Calculated properties

[PBE0-D3(BJ)] gas-phase reaction GaCl2I → GaClI + Cl: Ga-Cl bond distance to the departing ligand in the reactant complex = 2.111 angstrom, total Wiberg-Mayer bond order to the leaving ligand = 0.98, inverse compliance constant of the breaking bond = 259 N/m, net Bader charge on the leaving group in the reactant = -0.55 e, non-ZPE-corrected dissociation energy to fragments in their unrelaxed geometries = 396 kJ/mol
[PBE0-D3(BJ)] gas-phase reaction GaCl2(NEtMe) → GaCl(NEtMe) + Cl: Ga-Cl bond distance to the departing ligand in the reactant complex = 2.120 angstrom, total Wiberg-Mayer bond order to the leaving ligand = 0.97, inverse compliance constant of the breaking bond = 251 N/m, net Bader charge on the leaving group in the reactant = -0.58 e, non-ZPE-corrected dissociation energy to fragments in their unrelaxed geometries = 429 kJ/mol
[PBE0-D3(BJ)] gas-phase reaction GaH2Cl → GaH2 + Cl: Ga-Cl bond distance to the departing ligand in the reactant complex = 2.142 angstrom, total Wiberg-Mayer bond order to the leaving ligand = 1.00, inverse compliance constant of the breaking bond = 233 N/m, net Bader charge on the leaving group in the reactant = -0.61 e, non-ZPE-corrected dissociation energy to fragments in their unrelaxed geometries = 455 kJ/mol
[PBE0-D3(BJ)] the gas-phase reaction Ga(CF3)Cl2 → Ga(CF3)Cl + Cl: Ga-Cl bond distance to the departing ligand in the reactant complex = 2.107 angstrom, total Wiberg-Mayer bond order to the leaving ligand = 1.02, inverse compliance constant of the breaking bond = 264 N/m, net Bader charge on the leaving group in the reactant = -0.55 e, non-ZPE-corrected dissociation energy to fragments in their unrelaxed geometries = 416 kJ/mol